compound, theory, shortest adsorbate-to-substrate C–Co bond distance [Å], shortest adsorbate-to-substrate N–Co bond distance [Å], intramolecular C–N bond length of the adsorbed species [Å]
CN adsorbed on Co(0001), rev-vdW-DF2, 1.89, 2.04, 1.26